[MACE-MPA-0 (machine-learned potential)] InFe2Nb2 (P4/mbm): energy of formation = -0.01 eV/atom